{"formula": "ordered W₀.₅Mo₀.₅N", "sg": "P6₃/mmc, hexagonal", "case": "zirconium substitutional on tungsten, on 1 of 8 sublattice sites", "xc": "DFT-LDA", "DOS near EF (about ±0.4 eV) [states/eV per atom]": 0.404}
{"formula": "SSeZr", "case": "neutral zirconium vacancy (next to 2 S and 4 Se) in a sheet, 36-site supercell", "xc": "r2SCAN meta-GGA", "conduction band minimum below the vacuum level [eV]": 5.18}
{"formula": "Sb4Se3Te3", "sg": "Pm", "xc": "DFT-LDA", "remark": "doubtful: it includes the strain energy of another functional's geometry", "formation enthalpy [eV/atom]": -0.12}
{"formula": "Ru2GaBi", "sg": "P21", "xc": "PET-OMat-S (machine-learned potential)", "lowest ω_opt(Γ) (< 0 if imaginary) [1/cm]": 60.91}
{"formula": "ordered Si₀.₁₂₅Ge₀.₈₇₅", "sg": "P-43m, cubic", "case": "neutral germanium vacancy (next to 4 Ge), in the germanium-rich limit, using a cell of 64 atoms", "xc": "DFT (PBE)", "remark": "doubtful", "energy of formation [eV]": 2.17}
{"formula": "ordered Sc₀.₅Al₀.₅N (110) surface", "sg": "P4/mmm, tetragonal", "case": "4.3-Å-thick slab", "xc": "DFT-LDA", "valence band maximum below the vacuum level [eV]": 3.81}
{"formula": "2H-SSeW", "case": "two-dimensional structure, N = 3 layers", "xc": "DFT-LDA", "electron effective mass [m_e]": 0.57}
{"formula": "MnP-type AsCo (001) surface", "case": "11.7-Å-thick slab", "xc": "DFT (PBE)", "γ_surf [J/m2]": 1.05}
{"formula": "Na2ClF", "sg": "P4/mmm", "case": "(110) surface, 10.6 Å film", "xc": "DFT (PBEsol)", "valence band maximum below the vacuum level [eV]": 6.62}
{"formula": "Hf₂NiRu", "sg": "Fm-3m, cubic", "xc": "SevenNet-l3i5 (machine-learned potential)", "K0 [GPa]": 179}
{"formula": "Ge₂Si₆VW₃ (100) surface", "sg": "C2/m, monoclinic", "case": "7.9-Å-thick slab", "xc": "DFT (PBE)", "DOS near EF (about ±0.2 eV) [states/eV per atom]": 0.627}
{"formula": "GeLiTl (10-10) surface", "sg": "P6₃mc, hexagonal", "case": "15.6-Å-thick slab", "xc": "DFT (PBEsol)", "γ_surf [J/m2]": 0.51}